Calculations on NaNi$_{6}$Ge$_{4}$ [P$\bar{6}$m2] with r²SCAN (remark: −0.90 eV on another face) yield an adsorption energy of H by r2SCAN of -0.485 eV.

Calculations on a (0 0 1)-oriented surface of BaFe$_{2}$Si$_{2}$ [I4/mmm] with r²SCAN yield an adsorption energy of H by r2SCAN of -0.41 eV, an adsorption energy of N by r2SCAN of -0.49 eV and an adsorption energy of H less that of N by r2SCAN of 0.08 eV.

Calculations on ordered Hf$_{0.25}$Zr$_{0.75}$ [P6$_{3}$/mmc] with r²SCAN (remark: −0.82 eV and −1.09 eV on other faces) yield an adsorption energy of H by r2SCAN of -1.21 eV.

Calculations on a (11$\bar{2}$1)-oriented surface of C40 HfSn$_{2}$ with r²SCAN yield an adsorption energy of H by r2SCAN of -0.48 eV.

With r²SCAN, we obtain for the (301) surface of Pd8Ge [I4/mmm] an adsorption energy of H by r2SCAN of -0.64 eV, an adsorption energy of CO by r2SCAN of -2.048 eV and an adsorption energy of H less that of CO by r2SCAN of 1.41 eV.

Calculations on a (0 0 1)-oriented surface of MnFe$_{14}$Ga [Cmmm] with r²SCAN yield an adsorption energy of H by r2SCAN of -0.77 eV, an adsorption energy of CH3 by r2SCAN of 0.14 eV and an adsorption energy of H less that of CH3 by r2SCAN of -0.91 eV.

With r²SCAN, we obtain for La$_{2}$AgIn$_{3}$ [P3m1] an adsorption energy of H by r2SCAN of -0.729 eV, an adsorption energy of CO by r2SCAN of -1.71 eV and an adsorption energy of H less that of CO by r2SCAN of 0.98 eV.

Calculations on the (110) surface of LaCu3O4 [Pm-3n] with r²SCAN yield an adsorption energy of H by r2SCAN of -1.107 eV.